Computed values

- α-Al2O3 (R-3c), Si on Al's site, charge 0, spin 1/2, about C3 symmetry, nucleus: Al with 6 O at 1.85 to 1.97 Å, 3.14 Å from the atom with the most spin, mean of 3 alike: PBEsol on HSE06 geometries (remark: this charge is never the stable one; the isotropic part lacks core polarization) a_iso(²⁷Al) 13.1 MHz, axial part b of the aluminum-27 hyperfine interaction (A∥ = A_iso + 2b) 0.59 MHz